{"formula": "near-surface diffusion of atomic B into the Nb(110) slab", "case": "1.6 B/nm², most stable site at depth ≤ 2.15 Å → most stable site at 2.15–4.3 Å depth", "xc": "rev-vdW-DF2 + harmonic transition-state theory", "remark": "not checked against measurements", "log10 of the rate constant in s⁻¹ (200 °C)": -1.5, "log10 of the rate constant in s⁻¹ (300 °C)": 1.0, "log10 of the rate constant in s⁻¹ (400 °C)": 2.8}
{"formula": "elementary step SiH3CH3* → CH3* + SiH3* over the Si termination of TaSi2(10-12) in the presence of preadsorbed iodine (6.5 atoms/nm²)", "case": "periodic surface cell of 1.53 square nanometres", "xc": "rev-vdW-DF2", "remark": "this method missed its lab check on clean surfaces' barriers; the barrier may be far too high, as the path may not begin at the reactant's lowest pose; the surface itself rearranges; the search may have missed a lower arrangement of the layer; only an estimate, as no saddle converged", "energy of the transition state relative to the gas-phase reactant [eV]": 1.64}
{"formula": "ordered In0.25Al0.75As", "sg": "P-43m, #215", "case": "chromium substitutional on aluminum (Cr_Al), ordered phase of the alloy", "xc": "DFT-r2SCAN", "distance from the Cr atom to its nearest neighbour, As (charge +1) [Å]": 2.43, "displacement of the Cr atom from the lattice site (charge +1) [Å]": 0.01, "distance from the Cr atom to its nearest neighbour, As (charge 0) [Å]": 2.48, "displacement of the Cr atom from the lattice site (charge 0) [Å]": 0.03, "distance from the Cr atom to its nearest neighbour, As (charge -1) [Å]": 2.51, "displacement of the Cr atom from the lattice site (charge -1) [Å]": 0.01}
{"formula": "hydrogenated amorphous SiCN with 21 atomic percent hydrogen (simulated as Si46N32C26H28)", "case": "reaction Si-N + H2 → Si-H + H-N of one molecule with one Si-N bond, at one 1.87 Å bond picked for a low transition state, with the attacked Si bonded to 3 N and 1 C, and the leaving N to 3 Si at angles of 108° and 133° to the bond, at the transition state", "xc": "r²SCAN+rVV10", "remark": "the glass is a bond-switching model", "Bader charge of the attacked Si [e]": 2.92, "Bader charge of the leaving N [e]": -2.12, "Bader charge of the molecule's attacking H [e]": -0.35, "Bader charge of the transferred H [e]": 0.23}
{"formula": "a free-standing (101) film of 6 cation layers cut from tetragonal (P42/nmc) Hf0.5Zr0.5O2", "case": "indexed on a 3.6 × 3.6 × 5.2 Å cell, Hf and Zr in alternate planes, with 2 H2O taken up on each face, doped with 2 La for Hf and 1 O vacancy per 45 Å² cell, dopants in the middle layers", "xc": "r²SCAN+rVV10", "remark": "not checked against measurements; the doped film is only metastable; sensitive to the arrangement of H; its sign can depend on which middle layer the dopants took", "change on doping in the vacuum-level step (face with the higher vacuum level before doping minus face with the lower vacuum level before doping) [eV]": -0.04}
{"formula": "gaseous BMe3(SMe2)", "case": "name: (dimethyl sulfide)trimethylboron", "xc": "ωB97X-D3(BJ)", "B-C distance (center to ligand) [Å]": 1.618, "B-S distance [Å]": 2.072, "smallest C-B-C angle [degrees]": 114, "largest C-B-C angle [degrees]": 115, "smallest C-B-S angle [degrees]": 102, "largest C-B-S angle [degrees]": 108}
{"formula": "substitutional phosphorus on an tantalum site in a-Ta75Si25", "case": "site-averaged", "xc": "DFT-r2SCAN", "remark": "not checked against measurements; a learned potential made the glass", "substitution energy (against bulk P and bulk Ta) [eV]": -0.15}
{"formula": "an O vacancy near the interface of amorphous Al2O3 on SnO(001)", "case": "1.7 Å into the amorphous Al2O3 from interface 1, total charge +1, reaction: H in the O vacancy → the vacancy + H on a nearby anion", "xc": "r²SCAN+rVV10", "remark": "one path at one site in one model; not checked against measurements", "forward barrier [eV]": 2.22}
{"formula": "interstitial H near the interface of amorphous HfO2 on monolayer MoS2", "case": "0.4 Å into the monolayer MoS2 from interface 2, bonded to 1 O at charge +1, bonded to 1 S at charge -1", "xc": "HSE06+D3(BJ)", "remark": "one site in one model; one charge is only metastable; this method missed its lab check", "transition level above valence band of amorphous HfO2 (+1/-1) [eV]": 3.93, "transition level below conduction band of amorphous HfO2 (+1/-1) [eV]": 1.63}
{"formula": "(CH3)2NNH2* → CH3N(CH2)NH2* + H* on Ir(111) precovered with 2.9 PF3/nm²", "case": "periodic surface cell of 1.03 square nanometres", "xc": "harmonic transition-state theory on rev-vdW-DF2", "remark": "this method missed its lab check on clean surfaces' barriers; any barrier to entering the layer is left out; may be too fast, as any rise to the separated fragments isn't counted", "log10 of the reaction probability per collision from the gas (300 °C, if the layer doesn't block it)": 0.0}
{"formula": "monolayer of MoS2, then modified (S replaced by 2 O: 5.7 per nm²)", "case": "recoil ejection of SO2 from the surface, kick along the outward normal to the group SO2 as a whole, which has 2 S-O bonds to the surface and whose S lies 0.71 Å below the highest atom, 1.40 nm² cell at 0 K", "xc": "DFT-r2SCAN", "mean length of its S-O bonds to the surface (before the kick) [Å]": 1.57, "mean S-O bond length within the group (before the kick) [Å]": 1.42, "total Bader charge of the group (before the kick) [e]": 1.29, "Bader charge of the kicked S (before the kick) [e]": 3.93, "mean Bader charge of the O bonded to it (before the kick) [e]": -1.23}
{"formula": "pentamolybdenum trisilicide (Mo5Si3)", "sg": "I4/mcm, #140", "case": "structure type W5Si3, tensile axis ∥ [110], other σ_ij = 0", "xc": "DFT-r2SCAN", "volume change (at 1% tensile strain) [%]": 0.5, "volume change (at 2.5% tensile strain) [%]": 1.1, "volume change (at 5% tensile strain) [%]": 2.3, "volume change (at 7.5% tensile strain) [%]": 3.5, "volume change (at 10% tensile strain) [%]": 4.5}
{"formula": "α-quartz germanium(IV) oxide", "case": "hafnium–nitrogen defect pair (Hf_Ge–N_O), charge +1, spin 1, about C1 symmetry, nucleus: O with 2 Ge at 1.73 to 1.74 Å, 2.7 Å from the atom with the most spin", "xc": "DD-PBE0 on HSE06 geometries", "isotropic ¹⁷O hyperfine coupling a [MHz]": -8.87, "axial ¹⁷O hyperfine coupling b (A∥ = a + 2b) [MHz]": -1.85, "quadrupole coupling eQVzz/h of ¹⁷O [MHz]": -7.63, "net spin on the atom (in its Voronoi cell) [electrons]": 0.022}
{"formula": "amorphous Ga2O3 (a-Ga2O3)", "case": "Ga atom (neighbours O at 1.85, 1.89 and 1.95 Å; H at 1.67 Å; nearest metal Ga at 2.95 Å; 1.52 Å from the defect) at an O vacancy holding one H (charge 0; as H on metal; the missing O was bonded to 3 Ga; nearest metals Ga at 1.5 Å, Ga at 1.7 Å, Ga at 2.7 Å, Ga at 2.8 Å and Ga at 3.4 Å)", "xc": "HSE06 on r²SCAN geometries", "remark": "a learned potential made the glass; this form is never the stable one in HSE06", "net s spin on the atom (in its PAW sphere) [electrons]": 0.002, "net p spin on the atom (in its PAW sphere) [electrons]": 0.023, "net d spin on the atom (in its PAW sphere) [electrons]": 0.018}
{"formula": "Mo3Si", "sg": "Pm-3n", "case": "free-standing 0.43 nm diameter [110] nanowire, 7 atoms per repeat, as Mo5Si2", "xc": "DFT-r2SCAN", "remark": "magnetic here, unlike the bulk, perhaps spuriously", "mean change in bond length on relaxing from the ideal cut [%]": -5.0, "largest distance between nuclei across the wire [Å]": 3.5}
{"formula": "(0001)-oriented α-Al2O3 with a bare surface", "case": "band of the C-H stretch of CH3 bonded to Si (the higher in wavenumber of 2 such; one mode per cell) at the reacting site after the step SiMe3Cl → SiMe3* + Cl*, slab model with a cell area of 1.4 nm²", "xc": "DFT-PBEsol", "remark": "not checked against measurements; other bonds also changed, which the equation doesn't show; the product may have lower forms", "infrared intensity (per cell, field normal to the surface) [km/mol]": 0.4}
{"formula": "ZrB2", "sg": "P6/mmm", "case": "Hf migration by the vacancy mechanism, on Zr's site, paired with a vacancy of Zr", "xc": "RPBE on r²SCAN geometries", "remark": "not checked against measurements; may not be converged with the cell's size", "solute-vacancy binding energy (positive if they attract) [eV]": 0.03}
{"formula": "wurtzite AlN", "sg": "P63mc", "case": "Ti on Al's site next to Zn on Al's site, charge +1, spin 1/2, about Cs symmetry, nucleus: N with 4 Al at 1.89 to 1.90 Å, 2.93 Å from the atom with the most spin", "xc": "PBEsol on HSE06 geometries", "isotropic ¹⁴N hyperfine coupling a [MHz]": 1.76, "axial ¹⁴N hyperfine coupling b (A∥ = a + 2b) [MHz]": 2.76, "quadrupole coupling eQVzz/h of ¹⁴N [MHz]": 0.34, "net spin on the atom (in its Voronoi cell) [electrons]": 0.053}
{"formula": "zinc-blende gallium monoarsenide", "case": "arsenic–boron defect pair (As_Ga–B_Ga), charge +1, spin 1/2, about Cs symmetry, nucleus: As with 1 B at 2.13 Å, 2 Ga at 2.51 Å and 1 As at 2.65 Å, with the most spin", "xc": "r²SCAN on HSE06 geometries", "remark": "the isotropic part lacks core polarization; in a test radical the isotropic part was over 25% off the all-electron value", "isotropic ⁷⁵As hyperfine coupling a [MHz]": 292, "axial ⁷⁵As hyperfine coupling b (A∥ = a + 2b) [MHz]": 94.2}
{"formula": "SiH3SiHSiH3 adsorbed on Si-terminated tetragonal MoSi2(112) precovered with 1.8 C6H6 per nm²", "case": "1.65 nm² cell", "xc": "r²SCAN+rVV10//rev-vdW-DF2", "remark": "the same calculation in rev-vdW-DF2 missed its lab check on clean surfaces", "formation energy (against SiH4(g) and H2(g)) [eV]": -0.89}
{"formula": "HfZrO4", "sg": "Pc", "case": "Al on Zr's site next to W on Hf's site, polar orthorhombic phase, Hf and Zr in alternate (001) planes, charge -1, spin 1, about C1 symmetry, nucleus: Al with 6 O at 1.89 to 2.08 Å, part of the defect, 3.19 Å from the atom with the most spin", "xc": "PBEsol on HSE06 geometries", "remark": "the isotropic part lacks core polarization", "isotropic ²⁷Al hyperfine coupling a [MHz]": 14.1, "axial ²⁷Al hyperfine coupling b (A∥ = a + 2b) [MHz]": 0.73}
{"formula": "TiO2 (rutile, 16 f.u.) with B-for-Ti substitution (×3) and interstitial B (×1)", "case": "lowest-energy config. found, stress σ = 0, s.g. P1", "xc": "r²SCAN+rVV10", "remark": "not checked against measurements; the rutile cell can't hold a distortion that may lower it", "effective coordination number of B": 3.2, "largest displacement of O from its ideal site [Å]": 0.50}
{"formula": "amorphous InGaZnO_x (In/Ga/Zn molar ratio 1/4/1)", "case": "O atom (bonded to 3 Ga; to 1 In and 3 Ga without the defect; 3.97 Å from the defect) at an O vacancy holding one H (charge -1; as H on metal; the missing O was bonded to 1 In, 1 Ga and 1 Zn; nearest metals Ga at 1.5 Å, In at 1.8 Å, Zn at 2.3 Å, In at 3.4 Å and Ga at 3.6 Å)", "xc": "LAK on r²SCAN geometries", "remark": "such values missed their lab check; a learned potential made the glass; metals trap two of the electrons, and in HSE06 such forms are almost never as stable as charge +1", "quadrupole coupling C_Q of ¹⁷O [MHz]": 3.99}
{"formula": "gas-phase DI channel e⁻ + ReOF4 → 2e⁻ + ReF4⁺ + O", "xc": "CCSD(T)//ωB97X-D3(BJ)", "remark": "not checked against measurements; some of this molecule's thresholds have a large triples correction", "thermochemical threshold energy at 0 K [eV]": 16.19}